{"formula": "MgCd₂ZnTe₄", "sg": "No. 8", "xc": "MACE-MPA-0+D3(BJ) (machine-learned potential)", "Hill shear modulus [GPa]": 12.98, "Young's modulus (Voigt–Reuss–Hill average) [GPa]": 35.28, "Γ-point frequency of the computational cell's topmost phonon branch [cm⁻¹]": 255.8, "mixing energy relative to Cd₃ZnTe₄ and Mg₃ZnTe₄ in the Cm structure [meV atom⁻¹]": 4.121, "Poisson's ratio (Voigt–Reuss–Hill average)": 0.358, "longitudinal acoustic velocity (polycrystalline average) [km/s]": 3.368}
{"formula": "Sr₄TeSI₂", "sg": "No. 10", "xc": "DFT (r2SCAN)", "lowest optical phonon frequency at Γ (imaginary shown as negative) [cm⁻¹]": 52.76}
{"formula": "ScAl₂N₃", "sg": "No. 119", "case": "uniaxially strained by -0.75% along [100]", "xc": "DFT (r2SCAN)", "c-axis length [Å]": 13.76, "calculated density [g/cm³]": 3.346, "avg. NN distance rNN [Å]": 1.938, "minimum first-shell distance around N [Å]": 1.909, "distance from nitrogen to the furthest atom in its first coordination sphere [Å]": 2.074, "avg. transverse strain εT [%]": 0.195}
{"formula": "HfCuGa5", "sg": "P4/mmm", "xc": "hybrid DFT (HSE06)", "remark": "without LO-TO splitting", "highest-frequency Γ mode without LO–TO splitting [cm⁻¹]": 227}
{"formula": "TlTeH", "sg": "No. 2", "case": "under biaxial strain of +0.8% in the (100) plane", "xc": "DFT (LDA)", "calculated VBM–CBM gap [eV]": 0.00}
{"formula": "ScInN2", "sg": "P4/nmm", "case": "+1.5% biaxial strain in the (001) plane", "xc": "SCAN", "calculated VBM–CBM gap [eV]": 0.89}
{"formula": "LaTiGaGe₂", "sg": "No. 119", "xc": "DFT (r2SCAN)", "remark": "doubtful: the average over energy may be far from the value at the Fermi level itself, and can even change the other way", "DOS within ~0.2 eV of EF [states/eV per atom]": 0.696}
{"formula": "Ga₂Br₄ICl", "sg": "No. 8", "xc": "r2SCAN+D3(BJ)", "lowest optical phonon frequency at Γ (imaginary shown as negative) [cm⁻¹]": 62.74}